Simulation summary

a-SiO2 with a surface OH coverage of 4.1 per nm², butyl(dimethylamino)dimethylsilane adsorbed, lateral cell area: 1.45 nm² by transition-state theory on r2SCAN+rVV10 (remark: not checked against measurements; one patch of a glass that a learned potential made; the slab has a lower form) => Arrhenius activation energy of molecular desorption (250 °C) 1.15 eV, log10 of the prefactor of molecular desorption in s⁻¹ (250 °C) 19.7, log10 of the rate constant of molecular desorption in s⁻¹ (150 °C) 6.0, log10 of the rate constant of molecular desorption in s⁻¹ (250 °C) 8.6, log10 of the rate constant of molecular desorption in s⁻¹ (350 °C) 10.4, log10 of the rate constant of molecular desorption in s⁻¹ (450 °C) 11.6
a-HfO2 with a surface OH coverage of 6.7 per nm², BCl3 adsorbed, lateral cell area: 1.19 nm² by transition-state theory on rev-vdW-DF2//r2SCAN+rVV10 (remark: not checked against measurements; includes a surface proton's move; one patch of a glass that a learned potential made) => Arrhenius activation energy of molecular desorption (250 °C) 1.91 eV, log10 of the rate constant of molecular desorption in s⁻¹ (150 °C) -5.4, log10 of the rate constant of molecular desorption in s⁻¹ (250 °C) -1.0, log10 of the rate constant of molecular desorption in s⁻¹ (350 °C) 1.9, log10 of the rate constant of molecular desorption in s⁻¹ (450 °C) 4.0
clean tungsten (110) surface, HfCl4 adsorbed on a full inhibitor layer of diethyl disulfide (bound by Et2S2 → 2 C2H5S*; 2.7 per nm²), less one molecule per cell,, lateral cell area: 1.48 nm² by transition-state theory on r2SCAN+rVV10 (remark: not checked against measurements; it binds more strongly between the inhibitors; with estimated vibrations) => Arrhenius activation energy of molecular desorption (250 °C) 0.50 eV, log10 of the prefactor of molecular desorption in s⁻¹ (250 °C) 16.5, log10 of the rate constant of molecular desorption in s⁻¹ (150 °C) 10.5, log10 of the rate constant of molecular desorption in s⁻¹ (250 °C) 11.6, log10 of the rate constant of molecular desorption in s⁻¹ (350 °C) 12.4
amorphous Si3N4 with 4.3 NH2 and 4.3 NH per nm², N,N-dimethylaniline adsorbed, 1.16 nm² cell by transition-state theory on r2SCAN+rVV10 (remark: not checked against measurements; one patch of a glass that a learned potential made; the reference surface relaxed to a lower form; the slab has a lower form) => Arrhenius activation energy of molecular desorption (250 °C) 0.68 eV, log10 of the prefactor of molecular desorption in s⁻¹ (250 °C) 17.5, log10 of the rate constant of molecular desorption in s⁻¹ (150 °C) 9.3, log10 of the rate constant of molecular desorption in s⁻¹ (250 °C) 10.9, log10 of the rate constant of molecular desorption in s⁻¹ (350 °C) 11.9, log10 of the rate constant of molecular desorption in s⁻¹ (450 °C) 12.7
clean ruthenium (0001) surface, tetrakis(ethylmethylamido)hafnium adsorbed on a full inhibitor layer of aniline (bound by aniline → C6H6N* + ½ H2; 1.9 per nm²), lateral cell area: 1.57 nm² by transition-state theory on rev-vdW-DF2//r2SCAN+rVV10 (remark: not checked against measurements; with estimated vibrations) => Arrhenius activation energy of molecular desorption (250 °C) 0.90 eV, log10 of the rate constant of molecular desorption in s⁻¹ (150 °C) 9.8, log10 of the rate constant of molecular desorption in s⁻¹ (250 °C) 11.8